Computed values

According to transition-state theory on r²SCAN+rVV10 (no better than guessing on published processes), the initial uptake of HfCl4 after the inhibitor HCOOH (100 Pa; a layer with a one-molecule gap in each cell wherever it stays) on clean tungsten (110) versus OH-terminated amorphous SiO₂ (4.1 OH/nm²) (precursor at 10 Pa) (remark: this method missed its lab check on sticking probabilities; first steps on ideal surfaces, not a film's selectivity; one patch of a glass that a learned potential made; the slab has a lower form; this approach missed its lab check on selectivity; uptake on SiO2 may be too low; uptake on W(110) is rough) has a lg of the substrate-to-substrate uptake rate ratio, W(110) divided by SiO₂, T = 150 °C of 0.0.